Computed values

| compound | space group | case | theory | remark | result |
|---|---|---|---|---|---|
| GdLuO₃(110) surface | Pnma | top layer Gd (out of GdO), then O, O (out of GdO), O, 2 Lu, O, GdO, O, O, GdO and O, from the bulk band edges | DFT (r2SCAN) | - | electron affinity χ -0.07 eV |
| 4H-SiC | P6₃mc | Cᵢ-Fᵢ | hybrid DFT (HSE06) | the host may rearrange around C_i–F_i(+3) | metastable (3+/2+) charge transition level above the VBM 1.07 eV; metastable (3+/2+) charge transition level below the CBM 2.07 eV |
| MgHg₂CdSe₄(001) surface | I-42m | top layer a half-occupied layer of Hg, then 2 Se, from the bulk band edges | r2SCAN+rVV10 | - | electron affinity χ 5.14 eV |
| Zr₅MnSb₃(10-10) surface | P-62m | top layer Sb, then Sb and 2 Zr | DFT (r2SCAN) | - | vacuum work function 4.00 eV |
| YCu₂O₄(211) surface | I4₁/a | top layer O, then YO₂, from the bulk band edges | DFT (r2SCAN) | - | electron affinity χ 4.88 eV |
| C7H14Ag2N4S2 | P-1 | (001) surface, ending in N over AgC | r2SCAN+rVV10 | - | surface energy σ 0.35 J m⁻² |
| HfSiO₄ | I4₁/amd | F_O-Va_Si | DFT (r2SCAN) | F_O–v_Si can rearrange into a lower defect; v_Si(-4) may not be converged; v_Si can rearrange into a lower defect | pair binding energy (positive if bound) for F_O⁺ + Va_Si⁴⁻ ⇌ (F_O-Va_Si)³⁻ 3.43 eV |
| Ni(VO)₂(PO₄)₂(10-1) surface | P2₁/c | top layer V, then 2 O, from the bulk band edges | hybrid DFT (HSE06) | - | electron affinity χ 3.66 eV |